Computed values

Within LAK on r2SCAN geometries, an O atom (bonded to 2 In and 1 Zn; 3.60 Å from the defect) at two interstitial H from a split H2 (charge 0; as one H on metal and a hydroxyl; the metals nearest to either H are In at 1.9 Å, Zn at 2.4 Å, Zn at 2.4 Å, Zn at 2.5 Å and Zn at 2.5 Å) in amorphous 2:1:2 indium-gallium-zinc oxide (remark: such values missed their lab check; a learned potential made the glass) is found to have a quadrupole coupling C_Q of ¹⁷O of 4.29 MHz. Within r²SCAN, an O atom (bonded to 1 Ga and 3 Zn; 3.17 Å from the defect) at an O vacancy (charge +2; the missing O was bonded to 2 Ga and 1 Zn; nearest metals Zn at 1.5 Å, Ga at 2.1 Å, Ga at 2.9 Å, Zn at 3.1 Å and Ga at 3.3 Å) in amorphous Ga-Zn oxide (Ga:Zn = 1:1) (remark: such values missed their lab check; a learned potential made the glass; includes a lasting rearrangement of the glass) is found to have a quadrupole coupling C_Q of ¹⁷O of 3.08 MHz and a field-gradient asymmetry η of 0.72. An O atom (bonded to 2 In and 1 Ga; 3.85 Å from the defect) at an O vacancy holding one H (charge +1; as H on metal; the missing O was bonded to 3 In and 1 Ga; nearest metals Ga at 1.9 Å, In at 2.3 Å, In at 2.6 Å, In at 2.7 Å and Ga at 3.6 Å) in amorphous ternary oxide containing indium and gallium in a mole ratio of 1 to 1 was studied in LAK on r2SCAN geometries (remark: such values missed their lab check; a learned potential made the glass), where its quadrupole coupling C_Q of ¹⁷O equals 5.31 MHz. Within HSE06 on r2SCAN geometries, an O atom (bonded to 3 Ga and 1 Zn; 2.91 Å from the defect) at interstitial H (charge -1; as a hydroxyl; nearest metals Ga at 2.4 Å, Ga at 2.6 Å, Ga at 2.8 Å, Ga at 2.9 Å and Ga at 3.1 Å) in amorphous ternary oxide containing gallium and zinc in a mole ratio of 2 to 1 (remark: such values missed their lab check; a learned potential made the glass; metals trap two of the electrons) is found to have a quadrupole coupling C_Q of ¹⁷O of 5.20 MHz. Within LAK on r2SCAN geometries, an O atom (bonded to 1 In, 1 Ga and 1 Zn; 2.45 Å from the defect) at an O vacancy holding one H (charge -1; as H on metal; the missing O was bonded to 2 In, 1 Ga and 1 Zn; nearest metals In at 1.8 Å, Zn at 1.9 Å, Ga at 2.3 Å, In at 2.6 Å and Zn at 3.0 Å) in amorphous InGaZnO4 (remark: such values missed their lab check; a learned potential made the glass; it may ionize in a larger cell; metals trap two of the electrons, and in HSE06 such forms are almost never as stable as charge +1) is found to have a quadrupole coupling C_Q of ¹⁷O of 3.86 MHz. Within HSE06 on r2SCAN geometries, an O atom (of a hydroxyl; neighbours Ga at 1.90 Å (which has 4 O), Ga at 2.04 Å (5 O); H at 0.982 Å; 0.98 Å from the defect) at interstitial H (charge +1; as a hydroxyl; nearest metals Ga at 2.3 Å, Ga at 2.4 Å, Ga at 2.6 Å, Zn at 2.6 Å and Ga at 3.1 Å) in amorphous ternary oxide containing gallium and zinc in a mole ratio of 5 to 1 (remark: such values missed their lab check; a learned potential made the glass) is found to have a quadrupole coupling C_Q of ¹⁷O of 6.08 MHz and a field-gradient asymmetry η of 0.72. An O atom (bonded to 3 In and 1 Zn at 2.01 to 2.27 Å) in amorphous In-Ga-Zn oxide (In:Ga:Zn = 5:1:3) (defect-free, quenched sample 6) was studied in LAK on r2SCAN geometries (remark: such values missed their lab check; a learned potential made the glass), where its quadrupole coupling C_Q of ¹⁷O equals -2.64 MHz. An O atom (bonded to 2 In and 1 Ga; 2.73 Å from the defect) at an O vacancy with one H 4.4 Å away (charge +1; as H on metal; the missing O was bonded to 1 In and 2 Ga; the metals nearest to the vacant site are Ga at 2.1 Å, Ga at 2.5 Å, In at 2.7 Å, In at 3.1 Å and Ga at 3.2 Å) in amorphous ternary oxide containing indium and gallium in a mole ratio of 2 to 1 was studied in LAK on r2SCAN geometries (remark: such values missed their lab check; a learned potential made the glass), where its quadrupole coupling C_Q of ¹⁷O equals 4.69 MHz. An O atom (bonded to 1 In and 2 Zn at 1.88 to 2.07 Å) in amorphous In-Ga-Zn oxide (In:Ga:Zn = 4:1:1) (defect-free, quenched sample 7) was studied in r2SCAN with semicore states (remark: such values missed their lab check; a learned potential made the glass), where its quadrupole coupling C_Q of ¹⁷O equals 5.30 MHz. An O atom (bonded to 2 Ga and 1 Zn; 3.80 Å from the defect) at interstitial H (charge -1; as a hydroxyl; nearest metals Zn at 2.4 Å, Ga at 2.5 Å, In at 2.6 Å, Zn at 2.7 Å and Zn at 2.7 Å) in amorphous 1:4:1 indium-gallium-zinc oxide was studied in HSE06 on r2SCAN geometries (remark: such values missed their lab check; a learned potential made the glass; it may ionize in a larger cell; metals trap two of the electrons, and in HSE06 such forms are almost never as stable as charge +1), where its quadrupole coupling C_Q of ¹⁷O equals 4.68 MHz. Within LAK on r2SCAN geometries, an O atom (bonded to 1 Ga and 3 Zn; to 1 Ga and 2 Zn without the defect; 3.13 Å from the defect) at an O vacancy with one H 2.3 Å away (charge -1; as H on metal; the missing O was bonded to 2 Ga and 1 Zn; the metals nearest to the vacant site are Ga at 1.6 Å, Ga at 1.8 Å, Zn at 2.5 Å, Zn at 2.9 Å and Zn at 3.3 Å) in amorphous ternary oxide containing gallium and zinc in a mole ratio of 1 to 5 (remark: such values missed their lab check; a learned potential made the glass; metals trap two of the electrons, and in HSE06 such forms are almost never as stable as charge +1) is found to have a quadrupole coupling C_Q of ¹⁷O of 3.70 MHz. Within r²SCAN, an O atom (bonded to 1 In and 3 Zn; 3.07 Å from the defect) (the lower in coupling of 2 such) at an O vacancy (charge 0; the missing O was bonded to 4 Zn; nearest metals Zn at 1.5 Å, Zn at 1.6 Å, Zn at 1.7 Å, Zn at 2.9 Å and Zn at 3.2 Å) in amorphous 5:1:6 indium-gallium-zinc oxide (remark: such values missed their lab check; a learned potential made the glass) is found to have a quadrupole coupling C_Q of ¹⁷O of -2.46 MHz and a field-gradient asymmetry η of 0.30.